Simulation summary

tetragonal Ti5Ga3 [I4/mcm] by r2SCAN meta-GGA => volumetric mass density 5.75 g cm⁻³, energy above the convex hull of competing phases -31 meV per atom, cohesive energy 4.50 eV/atom, Fermi-level density of states 0.47 per eV per atom
tetragonal Cu2GaAlS4 [I-4] by HSE06 hybrid DFT => Nv*K* for holes (HSE06) 1.0, HSE06 hole effective mass along the lightest direction 0.90 m_0, maximum effective mass of holes over all directions with the HSE06 hybrid functional 1.31 m_0, smallest HSE06-calculated vertical energy distance from the hole band to the next band near the VB edge 0.07 eV, assured p-type complexity factor at the HSE06 level 1.0, assured valence-band density of states effective mass at the HSE06 level 1.11 m_0
orthorhombic Ba2AlGe2 [Ibam] by r2SCAN meta-GGA => volumetric mass density 4.61 g cm⁻³, energy above the convex hull of competing phases 37 meV per atom, cohesive energy 3.68 eV/atom, Fermi-level density of states 0.52 per eV per atom
Si by HSE06 hybrid DFT => theoretical smallest valence-to-conduction band separation at the same k-point 3.31 eV [experimental value: smallest direct gap = 3.45 eV (low temperature)]